DFT results

reaction HI* → H* + I* on Ru(0001) precovered with 1.9 chd per nm², 1.59 nm² cell, chd: 1,3-cyclohexadiene by rev-vdW-DF2 (remark: this method missed its lab check on clean surfaces' barriers; any barrier to entering the layer is left out; the saddle is mainly another motion than the bond's breaking; the top lies below the separated reactants or products) -> transition-state energy referenced to the vapor-phase reactant -0.74 eV